First-principles data

[OFR2] orthorhombic Al₃Cu₂NiScY₂ (Amm2, #38), neutral aluminum self-interstitial, 36-atom supercell, referenced to the pure elements (remark: doubtful: it includes the strain energy of another functional's geometry): formation energy = 1.01 eV
[MACE-MPA-0 (machine-learned potential)] monoclinic Cu₇Pt₅ (C2/m, #12), neutral oxygen interstitial, 36-atom supercell, Pt-rich conditions: formation energy = 0.56 eV
[DFT (r2SCAN)] rhombohedral MoW (R3, #146), neutral tungsten-site vacancy (14-fold site), 32-atom supercell, W-rich conditions: formation energy = 3.64 eV
[MACE-MPA-0 (machine-learned potential)] orthorhombic Rb₂AsP₂ (Fmmm, #69), neutral antisite phosphorus on the arsenic sublattice, 50-atom supercell, referenced to the pure elements: formation energy = -0.18 eV
[DFT (r2SCAN)] orthorhombic SrSb₂Se₄ (Fdd2, #43), neutral antisite antimony on the strontium sublattice, 28-atom supercell, referenced to the pure elements: formation energy = 5.06 eV
[BEEF-vdW] tetragonal Al₄Ga₃Ba₂Ge (P-4m2, #115), neutral gallium-site vacancy (4-fold site), 40-atom supercell, referenced to the pure elements (remark: doubtful: it includes the strain energy of another functional's geometry): formation energy = 1.14 eV
[PET-OMat-S (machine-learned potential)] SrAu2AgZn2 (P-3m1), neutral Sr vacancy, 36-atom cell, from the pure elements: formation energy = 3.00 eV
[LAK] trigonal Cd₃MgSe₄ (P3m1, #156), neutral magnesium-site vacancy, 32-atom supercell, referenced to the pure elements (remark: doubtful: it includes the strain energy of another functional's geometry): formation energy = 5.21 eV
[r²SCAN+SOC] hexagonal Cu₂Pt₃La (P6/mmm, #191), neutral platinum self-interstitial, 36-atom supercell, referenced to the pure elements (remark: doubtful: it includes the strain energy of another functional's geometry): formation energy = 1.00 eV
[hybrid DFT (HSE06)] MgZn5S5Te (P3m1), neutral Zn interstitial, 48-atom cell, from the pure elements (remark: doubtful: it includes the strain energy of another functional's geometry): formation energy = 2.22 eV
[rev-vdW-DF2] triclinic TaHfTiSe₆ (P1, #1), neutral tantalum-site vacancy, 36-atom supercell, referenced to the pure elements (remark: doubtful: it includes the strain energy of another functional's geometry): formation energy = 3.38 eV
[hybrid DFT (HSE06)] gamma-Ni₃₁Si₁₂, neutral silicon-site vacancy (site 5 of 5), 43-atom supercell, Si-rich conditions (remark: doubtful: it includes the strain energy of another functional's geometry): formation energy = 3.19 eV
[r²SCAN+D3(BJ)] monoclinic AlGa₇P₈ (Pm, #6), neutral hydrogen interstitial, 32-atom supercell, referenced to the pure elements: formation energy = 2.03 eV
[hybrid DFT (HSE06)] NbPt (P4/mmm), neutral Pt vacancy, 32-atom cell, Nb-rich (remark: doubtful: it includes the strain energy of another functional's geometry): formation energy = 2.56 eV
[DFT-PBEsol] monoclinic Ge₇SSe₅Te (Cm, #8), neutral antisite germanium on the selenium sublattice (site 3 of 5), 42-atom supercell, referenced to the pure elements: formation energy = 1.60 eV
[rSCAN] tetragonal Ti₈Sr₅Ba₃O₂₄ (P4/mmm, #123), neutral strontium-site vacancy (site 4 of 4), 40-atom supercell, referenced to the pure elements (remark: doubtful: it includes the strain energy of another functional's geometry): formation energy = 9.75 eV